First-principles data

compound  space group  system  method  result
Zr₃RuFe₂  P4/mmm  neutral zirconium-site vacancy (V_Zr) (14-fold site), 24-atom host supercell  HISS  density of states within about 0.4 eV of the Fermi level 0.390 states/eV per atom; spin polarisation near the Fermi level 4.67 %; net spin moment of the cell 13.87 μB; largest spin moment on one atom 2.607 μB
HfWCr₄  F4̄3m  titanium replacing chromium (Ti_Cr), substitution level 1/16  BLYP  density of states within about 0.4 eV of the Fermi level 0.983 states/eV per atom